Calculated properties

Crystal, Symmetry, Theory, Energy of formation [eV/atom]
Ag2SnTe3, "Cc, no. 9", r²SCAN+rVV10, -0.12